Computed values

1. TiN (100), bare, Mo(CO)6 adsorbed on a full inhibitor layer of ethanol (bound by EtOH → C2H5O* + ½ H2; 6.7 per nm²), less one molecule per cell,, 1.78 nm² supercell: optB88-vdW//r²SCAN+rVV10 (remark: not checked against measurements) energy change on adsorption of the intact molecule (negative if bound) -0.71 eV
2. amorphous SiO2 with 4.1 OH/nm², HfCl4 adsorbed on a full inhibitor layer of octylphosphonic acid (bound by OctPO3H2 + OH* → PC8H18O3* + H2O; 4.1 per nm²), less one molecule per cell,, 1.45 nm² supercell: ωB97M-V//r²SCAN+rVV10 (remark: not checked against measurements; it binds more strongly between the inhibitors; one patch of a glass that a learned potential made; the reference layer relaxed to a lower form; the slab has a lower form) energy change on adsorption of the intact molecule (negative if bound) -0.69 eV
3. amorphous HfO2 with 6.7 OH/nm², dimethylbis(methylcyclopentadienyl)hafnium adsorbed on a full inhibitor layer of acetylacetone (enol) (bound by Hacac + OH* → C5H7O2* + H2O; 3.3 per nm²), 1.19 nm² supercell: HSE06-D3(BJ)//r²SCAN+rVV10 (remark: not checked against measurements; one patch of a glass that a learned potential made) energy change on adsorption of the intact molecule (negative if bound) -0.78 eV
4. bare W(110), MoF6 adsorbed on a full inhibitor layer of butanethiol (bound by BuSH → C4H9S* + ½ H2; 6.1 per nm²), less one molecule per cell,, 1.48 nm² cell: rev-vdW-DF2//r²SCAN+rVV10 (remark: not checked against measurements; the inhibitors move aside, over an unknown barrier; the reference layer relaxed to a lower form) energy change on adsorption of the intact molecule (negative if bound) -2.58 eV